| compound | symmetry | method | ⟨d⟩ from the K site to its 6 NNs [Å] |
|---|---|---|---|
| KAgO2 | C2/c | r²SCAN | 2.785 |
| KSeS7 | Cm | rVV10 | 3.199 |
| K3Mg2BiO6 | C2/m | r²SCAN | 2.685 |
| K3AlGa2O6 | C2/m | GGA-PBEsol | 2.622 |
| FrK2I2Br | Cm | r²SCAN | 3.499 |